Computed values

Crystal  System  Functional  Remark  Zinc-67 quadrupolar coupling C_Q [MHz]
InGaZnO₄ (amorphous)  Zn atom (bonded to 4 O; 3.15 Å from the defect) at an O vacancy (charge +2; the missing O was bonded to 2 In, 1 Ga and 1 Zn; nearest metals Ga at 2.1 Å, In at 2.4 Å, Zn at 2.6 Å, In at 2.8 Å and Zn at 3.2 Å)  HSE06 on r²SCAN geometries  such values missed their lab check; a learned potential made the glass; includes a lasting rearrangement of the glass  26.3